Simulation summary

[classical Monte Carlo in a field (on HSE06's couplings and r2SCAN+U's moments)] VOF [P2₁2₁2₁], couplings: orders-hse06, transition: Curie, tesla: 5: maximum magnetic entropy change for a field change of 5 T = 10.0 J/(kg K), maximum magnetocaloric entropy change per unit volume at 5 T = 47 mJ/(cm³ K)
[r2SCAN+rVV10] VPS₃ [Pnnm]: incompressibility = 65 GPa
[r2SCAN+rVV10] RuIr₂O₇ [C2/c]: E_form = -0.93 eV per atom
[AFQMC on cohesion (against r2SCAN)] CaSiN2 [Cmce]: cohesive energy correction ΔE_coh from AFQMC = -0.05 eV per atom
[r2SCAN] Nb₉PdAs₇ [P-6]: net spin moment = 0.00 μB per atom
[r2SCAN+U] CrVWO₆ [P-42₁m]: shear modulus = 100 GPa, modulus of elasticity in tension = 261 GPa
[HSE06] BaAcGe₃ [Fmmm]: E_form = -0.72 eV per atom
[HSE06] Ca₃IrO₆ [P2₁/c]: theoretical minimum direct energy gap = 1.85 eV
[r2SCAN] LaRuSiO₅ [P-1]: calculated density = 5.92 g/cm³, formation energy with respect to competing phases = 70 meV atom⁻¹, E_coh = 6.30 eV per atom
[r2SCAN] Ca₄Y₂Mn₃Al₉ [C2/m], (201)-oriented surface: surface energy σ = 1.14 J/m2
[r2SCAN] CaBi₂O₆ [P4₂/mnm]: calculated density = 7.24 g/cm³, formation energy with respect to competing phases = 55 meV atom⁻¹, E_coh = 4.08 eV per atom
[r2SCAN] Sr₂YBiSe₅ [C2/m]: V/N = 31.5 Å³ per atom